HSE06 on r2SCAN geometries predicts that ZnO (P63mc) with In on 2.08% of the Zn sites (8.8×10²⁰ cm⁻³) (periodic array of neutral dopants, at the undoped r2SCAN lattice, no spin-orbit coupling) (remark: not checked against measurements) has a free-electron density normalized to the dopant density (n/N_dop) of 1 and a theoretical band gap E_g of the undoped host of 2.513 eV.